| formula | symmetry | case | method | remark | defect formation energy [eV] |
|---|---|---|---|---|---|
| Ge2 Nb1 O8 Sc1 | I-4 | point defect V_Ge (q = 0) (site 1 of 2), vs. pure elements, 24 atoms/cell | PBEsol | - | 10.94 |
| TaTi3Se8 | P-3m1 | neutral Se vacancy (site 2 of 4), 36-atom cell, from the pure elements | MACE-MPA-0 (machine-learned potential) | doubtful: it includes the strain energy of another functional's geometry | 1.78 |
| antiperovskite Sc3AlC | Pm-3m | point defect V_C (q = 0), vs. pure elements, 40 atoms/cell | SevenNet-0 (machine-learned potential) | - | 2.11 |
| moissanite-6H (SiC) | - | point defect V_C (q = 0) (site 1 of 3), 48-site supercell, μ_Si at the Si-rich limit | PBEsol | - | 3.42 |
| Al2 I1 La2 | P63/mmc | point defect V_La (q = 0), vs. pure elements, 40 atoms/cell | r2SCAN+D3(BJ)-ATM | - | 2.97 |
| S2 Sb2 Sn1 Te2 | R-3m | point defect V_Sb (q = 0), vs. pure elements, 28 atoms/cell | PBEsol | - | 0.49 |
| ordered W0.375Mo0.625N | Cm | point defect W_Mo (q = 0) (site 3 of 3), vs. pure elements, 32 atoms/cell | PBE | - | 0.45 |
| ordered Ge0.25Si0.75O2 | Cmmm | point defect V_Si (q = 0) (site 2 of 2), vs. pure elements, 24 atoms/cell | SevenNet-0 (machine-learned potential) | - | 14.29 |
| Ge1 Mg2 O6 Ti1 | R3 | point defect Ge_Mg (q = 0) (site 1 of 2), vs. pure elements, 40 atoms/cell | PBE | - | 4.78 |
| SrPd2AsP | I4mm | neutral P vacancy, 25-atom cell, from the pure elements | r2SCAN | - | 1.50 |
| Ag1 Al1 Rh1 Ru1 | F-43m | point defect Al_Ru (q = 0), vs. pure elements, 32 atoms/cell | r2SCAN | - | -1.55 |
| Li | Fm-3m | point defect B_i (q = 0), vs. pure elements, 36 atoms/cell | PW91 | doubtful: it includes the strain energy of another functional's geometry | 1.68 |
| Ge2 S3 Sb6 Sn1 Te9 | Cm | point defect Te_Sb (q = 0) (site 2 of 4), vs. pure elements, 42 atoms/cell | r2SCAN | doubtful: it includes the strain energy of another functional's geometry | 1.17 |
| ordered Mg0.25Cd0.25Zn0.5O | Pm | point defect Mg_i (q = 0), vs. pure elements, 32 atoms/cell | PBEsol | - | -1.34 |
| PbI2 | P63mc | neutral Pb vacancy (site 1 of 2), 36-atom cell, Pb-rich | vdW-DF-cx | doubtful: it includes the strain energy of another functional's geometry | 3.40 |
| NbP | I41md | neutral Nb vacancy, under +1% of biaxial strain in the (001) plane, 36-atom cell, P-rich | PBE | doubtful: it includes the strain energy of another functional's geometry | 2.31 |
| Al5 In1 Sb6 | C222 | point defect H_i (q = 0), vs. pure elements, 24 atoms/cell | PBE+D3(BJ) | doubtful: it includes the strain energy of another functional's geometry | 1.24 |
| WSiC2 | P3m1 | neutral Si-on-C antisite (next to 4 Si), 32-atom cell, from the pure elements | PBEsol | - | 3.19 |
| Al1 Ga5 P6 | P1 | point defect Cu_i (q = 0), vs. pure elements, 24 atoms/cell | PET-OMat-S (machine-learned potential) | - | 1.49 |
| CuAu-ordered In0.5Ga0.5Sb | P-4m2 | point defect V_Sb (q = 0), vs. pure elements, 32 atoms/cell | PBE | - | 2.17 |
| Ag1 Hf2 Ir1 Sn2 | R3m | point defect Ir_Hf (q = 0) (10-fold site), vs. pure elements, 24 atoms/cell | PET-OMat-S (machine-learned potential) | - | 3.49 |
| Ga2AlPAs2 | Imm2 | neutral Al-on-Ga antisite, 30-atom cell, from the pure elements | PBEsol | - | -0.26 |
| Ga4AlAs5 | R3m | neutral Ga-on-As antisite (site 1 of 5), 30-atom cell, from the pure elements | PBE | - | 1.92 |
| Al1 As3 Ga2 | P3m1 | point defect V_Ga (q = 0) (site 1 of 2), vs. pure elements, 24 atoms/cell | RPBE+D3 | doubtful: it includes the strain energy of another functional's geometry | 3.33 |